{"compound": "Pb2 S3 Sn1(001)", "space_group": "Immm", "system": "6.2 Å thick", "method": "LDA", "remark": "doubtful: it includes the strain energy of another functional's geometry", "surface energy [J/m2]": 0.66}
{"compound": "In2 Ti3", "system": "thin film exposing the (10-11) face, film thickness ~8 Å, {411}-oriented with respect to the parent cubic axes, Al in place of the outermost In", "method": "r2SCAN", "remark": "doubtful", "work function [eV]": 4.16}
{"compound": "beta-cristobalite silica", "space_group": "I-42d", "system": "Bi on the Si site (BiSi), 12.5% Bi doping", "method": "r2SCAN", "net spin moment of the cell [μB]": 1, "largest spin moment on one atom [μB]": 0.167}
{"compound": "B3NPAs", "space_group": "Cm", "method": "PBEsol", "remark": "without LO-TO splitting", "top optical phonon [cm-1]": 985}